Computed values

Crystal, Symmetry, Functional, Remark, net spin moment [μ_B/atom]
Ca1 O9 S3, No. 5, HSE06 hybrid DFT, -, 0.00
Cu3 Li7 Na4 Si1 Te9, No. 20, r2SCAN meta-GGA, -, 0.00
gamma-trisilicon tetranitride, -, r2SCAN meta-GGA, -, 0.00
Cu2 P2 Pt1, No. 36, r2SCAN+rVV10, -, 0.00
Cr1 N3 Ti2, No. 71, DFT (PBEsol), -, 0.30
TiSi2N4, R-3m, r2SCAN meta-GGA, -, 0.00
Fe3Co3N2, P321, r2SCAN meta-GGA, -, 0.00
N5 Sc1 Zr3, No. 55, r2SCAN meta-GGA, -, 0.00
Au5 Bi4 Cs5 Hg1, No. 12, r2SCAN meta-GGA, -, 0.00
Al3 Ir1 Mo1, No. 166, r2SCAN meta-GGA, -, 0.00
Zr3O, P6222, r2SCAN meta-GGA, -, 0.00
O7 Ru2 Ti1, No. 15, r2SCAN+rVV10, -, 0.00
Lu2 O5 Sr2, No. 62, r2SCAN meta-GGA, -, 0.00
Ag10Cu8Mg2O15, I41/a, r2SCAN+rVV10, -, 0.00
Br6 Ca1 Cl6 Cr3 Cs1 Rb3, No. 99, r2SCAN+rVV10, the magnetic order is undecided, 0.60
P2O5, C2/m, r2SCAN+rVV10, -, 0.00
Cu2 O5 V1, No. 14, r2SCAN meta-GGA, -, 0.00
Cd1 Sb2 Sn1, No. 51, r2SCAN+rVV10, -, 0.00
Bi1 F7 Ga2 O1, No. 44, r2SCAN meta-GGA, -, 0.00
Fe6 Sb1 Sr1, No. 187, r2SCAN meta-GGA, -, 2.09
MgGeBi2, R3m, r2SCAN+rVV10, -, 0.00
GeW2O6, P21/c, r2SCAN+rVV10, -, 0.00
Al1 C1 Mo1 Y1, No. 62, r2SCAN meta-GGA, -, 0.00
LaTiSbS6, Cmc21, r2SCAN+rVV10, -, 0.00
Cs1 O12 W4, No. 229, r2SCAN meta-GGA, -, 0.00
La2 Mn1 O6 Sr1, No. 7, r2SCAN+U, -, 0.00
Cu1 La1 O3, No. 12, r2SCAN+U, -, 0.00
B3 Pd1, No. 164, r2SCAN meta-GGA, -, 0.00
TiO2, Pmmn, r2SCAN+U+rVV10, -, 0.00
Be2Si, Fm-3m, r2SCAN+rVV10, -, 0.00
Ca3Co3Fe2O12, Ia-3d, r2SCAN+U, -, 0.95
Fe1 Ge3 Mn3, No. 2, r2SCAN meta-GGA, the magnetic order is undecided, 0.00